Computed values

DFT-HSE06 predicts that ErCl2 [P63/mmc] (remark: 4f levels left out) has a computed E<sub>g</sub> (direct) of 1.35 eV.

HSEsol predicts that triclinic LiMgInTe<sub>3</sub> [P1, triclinic] has a computed E<sub>g</sub> (direct) of 2.39 eV, a computed E<sub>g</sub> (with SOC) of 2.05 eV, a density of 4.50 g/cc and an E<sub>compound</sub> − E<sub>competing</sub> phases of 20 meV atom⁻¹.